Task: estimate the DFT (PBEsol) result for AlBi2FeO6 (R3, rhombohedral) (pressure: 20 GPa).
Answer: atomic volume 10 Å³/atom

Task: estimate the DFT (PBEsol) result for Ag2Ga2SeS3 (P1) (P1 order with 50% unlike pairs).
Answer: atomic volume 22 Å³/atom

Q: What does SCAN give for NiRuSi2V2 (R3m, rhombohedral)?
A: The atomic volume is 14 Å³/atom.

Task: estimate the DFT (PBEsol) result for Si2TiW (Pm, monoclinic).
Answer: atomic volume 14 Å³/atom